B3LYP run on δ-NbN finished: ΔHf = -0.93 eV per atom; vs measured: NbN (phase not stated): formation enthalpy -56.2 kcal/mol (298 K)
r2SCAN+rVV10, corrected for spin-orbit coupling run on pyrochlore Cd2Re2O7 finished: ΔHf = -1.58 eV per atom